hexagonal CoGa₄RuSc₃ (P6̄), (0001)-plane biaxial strain: -1.6%
functional: r2SCAN meta-GGA
density of states within about 0.2 eV of the Fermi level: 0.546 states/eV per atom
energy relative to the unstrained cell: 5.070 meV/atom
mean in-plane stress, positive in tension: -2.988 GPa

Sr2ScAuS6 (Fm-3m)
functional: HSE06 hybrid DFT
density of states within about 0.2 eV of the Fermi level: 0.242 states/eV per atom

Heusler Co₂NbSn
functional: DFT (PBEsol)
density of states within about 0.2 eV of the Fermi level: 1.236 states/eV per atom
mean Fermi velocity: 1.638 10⁵ m/s
spin polarisation near the Fermi level: -62.73 %
largest spin moment on one atom: 0.798 μB

orthorhombic Au₂Ta (Cmmm)
functional: revTPSS
density of states within about 0.2 eV of the Fermi level: 1.020 states/eV per atom

orthorhombic vanadium monosulfide (Pnma), +0.8% [100] uniaxial strain
functional: r2SCAN meta-GGA
density of states within about 0.2 eV of the Fermi level: 0.884 states/eV per atom

NbMnPd6 (P4/mmm), at 10 GPa
functional: HSE06 hybrid DFT
density of states within about 0.2 eV of the Fermi level: 0.196 states/eV per atom
spin polarisation near the Fermi level: 14.07 %
shear modulus (Hill average): 102.2 GPa
Young's modulus (Hill average): 266.6 GPa
elastic constant C11: 330.4 GPa
elastic constant C12: 175.1 GPa

MgTiPt6 (P4/mmm)
functional: LAK
density of states within about 0.2 eV of the Fermi level: 0.621 states/eV per atom

monoclinic Cu₂NiTi (P2₁/m)
functional: r2SCAN meta-GGA
density of states within about 0.2 eV of the Fermi level: 0.599 states/eV per atom

PdCo3SiGe3 (Cm), -2.4% biaxial strain in the (100) plane
functional: HSE06 hybrid DFT
density of states within about 0.2 eV of the Fermi level: 0.259 states/eV per atom
energy relative to the unstrained cell: 11.39 meV/atom
mean in-plane stress, positive in tension: -5.899 GPa

TaHgCu (P4/nmm), on the lattice of TaAgCu
functional: r2SCAN meta-GGA
density of states within about 0.2 eV of the Fermi level: 0.490 states/eV per atom

Sc3Cd2In (P4/mmm)
functional: HSE03
density of states within about 0.2 eV of the Fermi level: 0.616 states/eV per atom

tetragonal InPd₅Zr (P4/mmm)
functional: r2SCAN meta-GGA
density of states within about 0.2 eV of the Fermi level: 0.198 states/eV per atom
shear modulus (Hill average): 56.22 GPa
Young's modulus (Hill average): 149.3 GPa
elastic constant C11: 198.6 GPa
elastic constant C12: 119.8 GPa
elastic constant C13: 122.3 GPa

trigonal AgAuNiSn₂ (P3m1)
functional: OFR2
density of states within about 0.2 eV of the Fermi level: 0.325 states/eV per atom

MnCo2Ni (I-4m2)
functional: r2SCAN meta-GGA
density of states within about 0.2 eV of the Fermi level: 0.779 states/eV per atom
mean Fermi velocity: 3.194 10⁵ m/s
spin polarisation near the Fermi level: -61.04 %
largest spin moment on one atom: 3.532 μB

1T-ZrTe2 (P-3m1), -0.8% uniaxial strain along [1-100]
functional: rev-vdW-DF2
density of states within about 0.2 eV of the Fermi level: 0.334 states/eV per atom
mean Fermi velocity: 4.848 10⁵ m/s
energy relative to the unstrained cell: 0.405 meV/atom
uniaxial stress, positive in tension: -0.508 GPa

rhombohedral Al₄CaCuGe₂ (R3̄m)
functional: DFT (PBEsol)
density of states within about 0.2 eV of the Fermi level: 0.208 states/eV per atom

hexagonal manganese ditelluride (P6₃mc)
functional: TPSS
density of states within about 0.2 eV of the Fermi level: 0.458 states/eV per atom
spin polarisation near the Fermi level: 58.88 %
largest spin moment on one atom: 3.324 μB
experiment: MnTe2 (pyrite, Pa-3): ordered moment = 5 μB (for Mn)

monoclinic CaCs₂Cu₂S₄ (C2/m)
functional: optB88-vdW
density of states within about 0.2 eV of the Fermi level: 0.795 states/eV per atom

triclinic GaLi₇ (P1̄)
functional: HSE06 hybrid DFT
density of states within about 0.2 eV of the Fermi level: 0.285 states/eV per atom
shear modulus (Hill average): 10.65 GPa
Young's modulus (Hill average): 27.02 GPa
Poisson's ratio (Hill average): 0.268
longitudinal speed of sound in a polycrystal: 4.935 km/s
transverse speed of sound in a polycrystal: 2.778 km/s

trigonal HfMoS₆Sn (P3m1)
functional: HSE06 hybrid DFT
density of states within about 0.2 eV of the Fermi level: 0.110 states/eV per atom

orthorhombic PbTa₂W₃ (Cmmm)
functional: DFT-LDA
density of states within about 0.2 eV of the Fermi level: 0.610 states/eV per atom

tetragonal HgPb₄Te₅ (I4/mmm)
functional: DFT (PBEsol)
remark: doubtful: the average over energy may be far from the value at the Fermi level itself, and can even change the other way
density of states within about 0.2 eV of the Fermi level: 0.216 states/eV per atom

tetragonal CrMo₈ (I4/mmm), (001)-plane biaxial strain: -1%
functional: r2SCAN+rVV10
density of states within about 0.2 eV of the Fermi level: 0.564 states/eV per atom
energy relative to the unstrained cell: 5.584 meV/atom
mean in-plane stress, positive in tension: -6.078 GPa

cubic F₆NbZn (Fm3̄m)
functional: vdW-DF-C09
remark: doubtful: the average over energy may be far from the value at the Fermi level itself, and can even change the other way
density of states within about 0.2 eV of the Fermi level: 1.818 states/eV per atom